Calculated properties

| formula | space group | system | method | ⁶⁹Ga quadrupole coupling constant [MHz] | Voronoi atomic spin population ρ [electrons] |
|---|---|---|---|---|---|
| wurtzite gallium nitride | - | Ga monovacancy next to a Fe dopant on a Ga site (V_Ga–Fe_Ga), charge -3, spin 5/2, about C1 symmetry, nucleus: Ga with 4 N at 1.92 to 1.96 Å, 3.2 Å from the atom with the most spin, the lower in isotropic coupling's size of 2 such | PBEsol on HSE06 geometries | -7.55 | 0.013 |
| InGaZnO4 | P2/m | Ga on Zn's site next to Zn on Ga's site, Ga and Zn ordered in rows, charge +1, spin 1/2, about C1 symmetry, nucleus: Ga with 4 O at 1.86 to 1.90 Å, part of the defect, 4.17 Å from the atom with the most spin | DD-PBE0 on HSE06 geometries | 11.5 | 0.000 |